DFT results

Crystal	Theory	Remark	Shortest Pt_ads–Pt_surf distance [Å]	d(Pt–P) in the adsorbate [Å]	d(F–P) in the adsorbate [Å]
Pt(PF3)2_ads on platinum (111)	rev-vdW-DF2	some starts fell apart, so it may be short-lived	2.59	2.20	1.57